First-principles data

GGA-PBEsol predicts that LaAuSb (space group P63/mmc) (r2SCAN structure) (remark: without dispersion, so weakly bound layers or chains may lie too far apart; its Fermi surface is small, so slight doping could change this greatly) has a ⟨v_F⟩ of 4.89 ×10⁵ m/s. r2SCAN+rVV10 with HSE06 band edges + a polaron self-interaction correction gives an aluminum substitutional on boron in h-boron nitride (at the chemical-potential limit giving the lowest formation energy, Δμ(Al) = -0.54 eV, Δμ(B) = 0 eV (elemental references)) (remark: not converged with the cell's size; not checked against measurements) a ΔE_f(q = +1) with the Fermi energy at the VBM of 2.33 eV.